Relaxed structures from a DFT study of the aqueous cleavage of the Ge-Ge bond of Ge(GeH3)3-GeH3 (a cluster model of germanium) by OH⁻ with N(CH3)4⁺; 3 further explicit waters, its parts already together

They can include metastable forms and fragments. Learned potentials proposed many of the starting structures.

The reactants' complex (4 C, 5 Ge, 31 H, 1 N and 4 O atoms, singlet), relaxed in B3LYP-D4 in a continuum of water:
45
pbc="F F F"
Ge -1.626 -2.879 1.284
Ge -1.06 -1.024 2.762
Ge -1.775 1.103 1.803
Ge 1.331 -1.059 3.258
Ge -2.261 -1.317 4.868
O -1.385 2.884 -2.068
C 0.91 -0.375 -0.933
N 1.99 0.664 -0.907
C 3.29 0.026 -0.521
C 1.639 1.725 0.092
C 2.122 1.283 -2.266
O 0.101 -0.814 -4.624
O -1.685 0.777 -3.587
O -2.715 -0.823 -1.785
H -0.757 -2.87 0.01
H -3.109 -2.815 0.862
H -1.395 -4.224 2.01
H -3.258 1.362 2.147
H -0.941 2.275 2.362
H -1.641 1.11 0.269
H 1.593 -1.9 4.527
H 1.869 0.366 3.511
H 2.142 -1.681 2.104
H -1.937 -0.172 5.853
H -3.789 -1.326 4.639
H -1.871 -2.649 5.544
H -1.502 2.067 -2.662
H 0.813 -0.802 0.071
H -0.028 0.103 -1.232
H 1.19 -1.151 -1.654
H 3.177 -0.418 0.474
H 3.529 -0.748 -1.259
H 4.068 0.799 -0.511
H 0.694 2.187 -0.211
H 2.444 2.469 0.107
H 1.533 1.255 1.076
H 2.904 2.05 -2.224
H 1.159 1.73 -2.539
H 2.396 0.497 -2.979
H -0.583 -0.17 -4.23
H 0.941 -0.335 -4.598
H -1.461 2.539 -1.165
H -2.362 0.974 -4.25
H -2.328 -0.196 -2.484
H -2.367 -0.495 -0.943

The products' complex (4 C, 5 Ge, 31 H, 1 N and 4 O atoms, singlet), relaxed in B3LYP-D4 in a continuum of water:
45
pbc="F F F"
Ge 0.142 -4.181 2.32
Ge 0.011 -1.944 1.308
Ge -0.912 -0.409 2.986
Ge 2.28 -1.309 0.621
Ge 2.801 2.457 2.198
O 0.182 -2.057 -2.421
C -1.496 1.499 -2.599
N -0.394 2.12 -1.794
C 0.932 1.676 -2.335
C -0.491 3.613 -1.874
C -0.519 1.687 -0.365
O -2.268 -4.308 -0.453
O -1.058 -2.005 -0.119
O -3.281 -0.647 0.072
H 0.529 -5.251 1.271
H 1.205 -4.232 3.444
H -1.205 -4.616 2.943
H -2.275 -0.931 3.5
H -1.141 1.018 2.444
H 0.028 -0.3 4.209
H 2.801 -2.294 -0.455
H 2.366 0.109 0.023
H 3.256 -1.373 1.818
H 4.159 1.735 2.201
H 2.519 3.014 0.792
H 1.692 1.471 2.594
H -0.279 -2.028 -1.519
H -1.408 0.41 -2.525
H -1.391 1.823 -3.641
H -2.456 1.833 -2.188
H 0.984 0.583 -2.27
H 1.724 2.131 -1.73
H 1.008 2.003 -3.379
H -1.465 3.919 -1.472
H 0.321 4.045 -1.278
H -0.398 3.914 -2.924
H 0.297 2.137 0.21
H -0.455 0.595 -0.325
H -1.489 2.024 0.017
H -1.592 -4.986 -0.312
H 2.84 3.621 3.207
H -1.782 -3.431 -0.309
H 1.11 -2.239 -2.214
H -2.402 -1.148 0.007
H -3.03 0.255 0.314

An intermediate (4 C, 5 Ge, 31 H, 1 N and 4 O atoms, singlet), relaxed in B3LYP-D4 in a continuum of water:
45
pbc="F F F"
Ge -0.037 -2.59 -2.148
Ge 1.555 -0.886 -1.414
Ge 1.17 1.308 -2.432
Ge 3.867 -1.587 -1.799
Ge -1.095 -2.425 1.761
O 3.498 -1.784 1.841
C -3.598 0.968 1.505
N -2.734 1.43 0.371
C -1.334 1.643 0.866
C -2.726 0.387 -0.706
C -3.272 2.714 -0.18
O 2.04 1.772 1.36
O 4.631 0.8 1.901
O 1.423 -0.705 0.426
H 0.236 -2.874 -3.642
H 0.159 -3.9 -1.36
H -1.497 -2.127 -2.002
H -0.325 1.663 -2.535
H 1.762 1.288 -3.858
H 1.881 2.421 -1.633
H 4.857 -0.517 -1.296
H 4.168 -2.913 -1.067
H 4.098 -1.797 -3.31
H -1.858 -1.983 3.099
H -2.432 -2.782 0.96
H -0.831 -3.927 2.251
H 2.733 -1.448 1.307
H -3.592 1.739 2.284
H -4.616 0.814 1.127
H -3.189 0.028 1.894
H -0.956 0.69 1.253
H -1.355 2.401 1.657
H -0.717 1.981 0.027
H -3.755 0.235 -1.052
H -2.321 -0.541 -0.287
H -2.091 0.739 -1.526
H -3.27 3.465 0.62
H -4.294 2.539 -0.538
H -2.627 3.035 -1.007
H 2 2.35 0.583
H 1.746 0.887 1.021
H 4.374 -0.148 1.897
H 3.78 1.254 1.711
H 3.925 -2.442 1.271
H 0.616 -1.175 0.798
